DFT results

Task: estimate the transition-state theory on HSE06-D3(BJ)//r2SCAN+rVV10 (no better than guessing on published processes) result for the initial uptake of tricarbonyl(trimethylenemethane)ruthenium after the inhibitor butylphosphonic acid (100 Pa; a layer with a one-molecule gap in each cell wherever it stays) on (100) face of Cu2O with 5.6 bridging OH groups per square nanometer, as a model of natively oxidized copper, against amorphous SiO2 with 4.1 OH groups per square nanometer (precursor pressure of 10 Pa) (remark: r2SCAN+rVV10 missed its lab check on sticking probabilities; first steps on ideal surfaces, not a film's selectivity; one patch of a glass that a learned potential made; the reference surface relaxed to a lower form; the slab has a lower form; this approach missed its lab check on selectivity; uptake on SiO2 may be too high; uptake on oxidised Cu is rough).
Answer: log10 of the uptake rate on oxidised Cu over that on SiO2 (150 °C) -31.0, log10 of the uptake rate on oxidised Cu over that on SiO2 (250 °C) -25.0 and log10 of the uptake rate on oxidised Cu over that on SiO2 (350 °C) -20.9